First-principles data

O vacancy with 2 N in place of 2 O beside it near the interface of amorphous HfO2 on monolayer WS2, depth in a-HfO2 = 1.1 Å, relative to interface 1
functional: r2SCAN+rVV10
remark: one site in one model; the defect moves or rebonds away from this site; a lower structure may be missing; involves a charge at which two N have bonded as N2 or its anion; includes a wider rearrangement of the stack; not checked against measurements
passivation reaction energy (negative if exothermic) exchanging atoms with N2 molecules and O2 molecules (Fermi level at mid-gap of monolayer WS2): 8.20 eV

O-vacancy complex with 2 N in place of 2 neighboring O, near the interface between amorphous La2O3 and the amorphous SiO2 beneath it, depth in a-La2O3 = 0.5 Å, relative to interface 1
functional: HSE06 hybrid DFT
remark: one site in one model; not checked against measurements
E_pass (N2 and O2 molecular references, < 0 if exothermic) at EF = E_midgap of amorphous La2O3: 6.27 eV

O vacancy with 2 N in place of 2 O beside it near the interface of Al2O3 on cation-terminated In0.5Ga0.5As(001), 0.1 Å inside In0.5Ga0.5As from interface 1, the cation-terminated top In0.5Ga0.5As (001) surface capped by Al2O3
functional: r2SCAN meta-GGA
remark: one site in one model; not checked against measurements
passivation energy with atoms taken from or released to N2 and O2 molecules, EF at mid-gap of In0.5Ga0.5As (negative exothermic): 8.48 eV

O-vacancy complex with 2 N in place of 2 neighboring O, near the interface between amorphous HfO2 and the amorphous In2O3 beneath it, depth in a-HfO2 = 1.0 Å, relative to interface 1
functional: HSE06 hybrid DFT
remark: one site in one model; a lower structure may be missing; involves a charge at which two N have bonded as N2 or its anion; the defect moves or rebonds away from this site; an unsure charge correction; its depth differs with its charge; not checked against measurements
E_pass (N2 and O2 molecular references, < 0 if exothermic) at EF = E_midgap of amorphous In2O3: 0.91 eV